The reaction O-H* + Ta(NtBu)(NEt2)3 → O-Ta(NtBu)(NEt2)2* + HNEt2 (first ligand exchange) on hydroxylated monoclinic ZrO$_2$($\bar{1}$11) surface with a bridging OH density of 4.5 nm⁻² (1.33 nm² cell) was studied in r²SCAN+rVV10, where its length of the new Ta-O bond in the product equals 1.93 Å.